Formula	Symmetry	Theory	Result
In2Y4O	I4/mmm, #139	r²SCAN	computed band gap 0.00 eV
SnAg2BaS4	I222, #23	r²SCAN	clamped-ion permittivity ε∞ computed with the r2SCAN functional 6.15
AuBe5-type Ni5Hf	-	r2SCAN+rVV10	largest atomic magnetic moment 0.63 μB; magnetization 0.24 T; spin polarization ratio at the Fermi energy (absolute value) 57 %; energy gain of the FM state over the most stable alternative spin configuration 51 meV per magnetic atom
In2Au2Cs	I4/mmm, #139	phonons alone in r2SCAN, at 300 K	r2SCAN electron mean free path at 300 K 4.8 nm